oxygen-doped 2H-MoS2 (P63/mmc) at a doping level of 7.7×10²⁰ atoms/cm³ (2.08% S-site substitution) (layered bulk, periodic dopants (q = 0), undoped r2SCAN+rVV10 cell, w/o SOC) was studied in HSE06 on r2SCAN+rVV10 geometries (remark: not checked against measurements; other states lie between the host-like edges), where its calculated occupied–unoccupied gap of the doped cell on the sampled k-grid equals 1.369 eV.

Within HSE06 on r2SCAN geometries, Zn2SnO4 (P4122) doped with 3.1×10^21 cm^-3 W on Sn sites (25% substitution) (periodically repeated neutral dopants, lattice constants fixed at the undoped r2SCAN values, no SOC) (remark: not checked against measurements; other states lie between the host-like edges) is found to have a calculated occupied–unoccupied gap of the doped cell on the sampled k-grid of 0.532 eV.

AlAs:Sn (F-43m, N_Sn = 6.8×10²⁰ cm⁻³, 3.12% of Al sites) (periodically repeated neutral dopants, lattice constants fixed at the undoped r2SCAN values, no SOC) was studied in HSE06 on r2SCAN geometries (remark: not checked against measurements; a negative gap means that bands overlap; its carriers are neither clearly free nor bound), where its calculated occupied–unoccupied gap of the doped cell on the sampled k-grid equals -0.302 eV.

Within HSE06 on r2SCAN geometries, MgZnO2 (Pmc21) with Hf on 12.5% of the Mg sites (2.6×10²¹ cm⁻³) (ordered alloy, periodic array of neutral dopants, at the undoped r2SCAN lattice, site symmetry m, no spin-orbit coupling) (remark: not checked against measurements; the host is distorted throughout the cell) is found to have a calculated occupied–unoccupied gap of the doped cell on the sampled k-grid of 1.630 eV.

Ge:O (Fd-3m, [O] = 6.8×10²⁰ cm⁻³, 1.56% of Ge sites) (periodic array of neutral dopants, at the undoped r2SCAN lattice, site symmetry mm2, no spin-orbit coupling, conduction band edge taken at L) was studied in HSE06 on r2SCAN geometries (remark: not checked against measurements; another form is close in energy, and other methods may prefer it; other states lie between the host-like edges), where its calculated occupied–unoccupied gap of the doped cell on the sampled k-grid equals 0.080 eV.

Within HSE06 on r2SCAN geometries, substitutional Ge_(1−x)O_x (Fd-3m, x = 3.12%, [O] = 1.4×10²¹ cm⁻³) (periodic array of neutral dopants, at the undoped r2SCAN lattice, site symmetry mm2, no spin-orbit coupling, conduction band edge taken at L) (remark: not checked against measurements; the host is distorted throughout the cell; another form is close in energy, and other methods may prefer it; its carriers are neither clearly free nor bound) is found to have a calculated occupied–unoccupied gap of the doped cell on the sampled k-grid of 0.132 eV.

fluorine-doped 2H-MoSe2 (P63/mmc) at a doping level of 3.2×10²⁰ atoms/cm³ (1% Se-site substitution) (bulk van der Waals crystal, ordered neutral dopants, lattice fixed at undoped-host r2SCAN+rVV10 values, m (Cs) site, without spin-orbit coupling) was studied in r2SCAN on r2SCAN+rVV10 geometries (remark: not checked against measurements; another form is close in energy, and other methods may prefer it; other states lie between the host-like edges), where its calculated occupied–unoccupied gap of the doped cell on the sampled k-grid equals 0.661 eV.